First-principles data

formula, symmetry, theory, r2SCAN gap with the coupling [eV]
orthorhombic Cd2PtO4, No. 55, r²SCAN + spin-orbit coupling, 1.00
orthorhombic Sr2HgF6, No. 71, r²SCAN + spin-orbit coupling, 3.47
monoclinic BaSrPtO3, No. 12, r²SCAN + spin-orbit coupling, 0.90
rhombohedral Tl2SrMgCl6, No. 148, r²SCAN + spin-orbit coupling, 4.36
Ba2Se3S, P1, r²SCAN + spin-orbit coupling, 1.08
monoclinic Cs2NaAsS4, No. 12, r²SCAN + spin-orbit coupling, 2.34
orthorhombic Pd2S3, No. 59, r²SCAN + spin-orbit coupling, 0.24
monoclinic C12H13F3N2O4, No. 4, r²SCAN + spin-orbit coupling, 4.61
hexagonal CaAs, No. 189, r²SCAN + spin-orbit coupling, 0.00
rhombohedral CsTlO2, No. 166, r²SCAN + spin-orbit coupling, 1.40
triclinic CaZnSi3O8, No. 2, r²SCAN + spin-orbit coupling, 4.83
trigonal NaTlTeF6, No. 163, r²SCAN + spin-orbit coupling, 3.75
Sr2BiScO6, Fm-3m, r²SCAN + spin-orbit coupling, 2.78
triclinic Hf7TiO16, No. 2, r²SCAN + spin-orbit coupling, 3.30
rhombohedral Cd3ZnCl8, No. 166, r²SCAN + spin-orbit coupling, 4.27
C8H16CaO9P2, C2/c, r²SCAN + spin-orbit coupling, 4.39